Simulation summary

| compound | symmetry | theory | result |
|---|---|---|---|
| PuNaRbCl6 | P-31c, #163 | r2SCAN+U | main component Vzz of the EFG tensor at Rb -1.04 ×10²¹ V/m²; Rb-site field-gradient asymmetry parameter 0.26; Rb quadrupolar coupling magnitude 3.36 MHz; highest NQR transition frequency for Rb 1.70 MHz; main component Vzz of the EFG tensor at Na 0.177 ×10²¹ V/m²; Na-site field-gradient asymmetry parameter 0.50 |
| vanadium hemicarbide | P-3m1, #164 | r²SCAN | ε″ (interband, 0.5 eV) 76; ε″ (interband, 0.75 eV) 54; ε″ (interband, 1 eV) 40; ε″ (interband, 1.25 eV) 33; ε″ (interband, 1.5 eV) 31; ε″ (interband, 2 eV) 30 |
| AcBiNa2F8 | Pmmm, #47 | r²SCAN | calculated electronic band gap 5.28 eV |
| Sn2Pt2VY | Pmn2_1, #31 | r2SCAN + spin-orbit coupling | energy separation of the spin-split valence bands 0.00 meV; valence-band spin-splitting constant 0.05 eV Å; spin-orbit-induced spin splitting in the conduction band 9 meV; spin-splitting coefficient αCB 0.26 eV Å |
| Sr2Mg6Au3 | P-62m | r²SCAN | ε″ (interband, 0.5 eV) 103; ε″ (interband, 0.75 eV) 48; ε″ (interband, 1 eV) 46; ε″ (interband, 1.25 eV) 26; ε″ (interband, 1.5 eV) 17; ε″ (interband, 2 eV) 7.7 |
| Pt4Ac3Si2 | C2/m, #12 | r²SCAN | unscreened plasma energy of the conduction electrons 3.22 eV; minimum unscreened ħω_p over polarizations 2.24 eV; ħω of the lowest plasmon 12.60 eV; quasi-static Q_LSPR (−ε1/ε2) at 633 nm 0.47; total solar absorptance of an opaque surface 43 %; fraction of daylight transmitted by a 10-nm-thick film 36 % |
| CsCoCrF6 | C2/m | r2SCAN+U | F 2p orbital occupancy per atom 5.7; occupied F 2p band centre relative to the VBM -4.35 eV |
| BeGeBr4 | Cmcm | r2SCAN+rVV10 | ΔHf -0.79 eV per atom |
| NiBa2Ge3 | Fmmm, #69 | r²SCAN | average Bader volume per Ba atom 28.0 Å3; average Bader volume per Ni atom 20.4 Å3; average Bader volume per Ge atom 27.1 Å3 |
| CrCu2Rb2S4 | P4_2/mcm, #132 | r²SCAN | me* 0.87 m_e |
| Al5Ag5Sr2 | Amm2, #38 | r²SCAN | average Bader charge of Sr 1.40 e; average Bader charge of Ag -1.35 e; average Bader charge of Al 0.79 e |
| SiHTe | C2/m, #12 | r2SCAN+rVV10 | average Bader charge of Si 1.23 e; average Bader charge of H -0.65 e; average Bader charge of Te -0.58 e |